Computed values

formula; case; method; remark; result
freestanding ZrO2 membrane with (111) faces and 5 cation layers, derived from the polar oIII polymorph (Pca2_1); polarization axis c, -1.5% applied biaxial strain, adsorbate-free; LDA on r²SCAN+rVV10 geometries; not checked against measurements; "parent-crystal energy at the film's strain, referenced to the bulk monoclinic P21/c phase at zero strain 34.3 meV per cation; difference in vacuum energy level, positively poled face minus negatively poled face -1.81 eV"
freestanding HfO2 membrane with (101) faces and 8 cation layers, derived from the polar oIII polymorph (Pca2_1); clean slab at -3% equibiaxial strain, polar axis along [001], surfaces named for the initial (as-cut) polarization direction; r²SCAN on r²SCAN+rVV10 geometries; not checked against measurements; parent-crystal energy at the film's strain, referenced to the bulk monoclinic P21/c phase at zero strain 157.5 meV per cation
freestanding Hf0.5Zr0.5O2 membrane with (001) faces and 6 cation layers, derived from the polar oIII polymorph (Pca2_1); polar axis c, Hf and Zr in alternate planes, at -3% biaxial strain, bare, faces named by its polarization as cut; PBEsol on r²SCAN+rVV10 geometries; not checked against measurements; parent-crystal energy at the film's strain, referenced to the bulk monoclinic P21/c phase at zero strain 141.2 meV per cation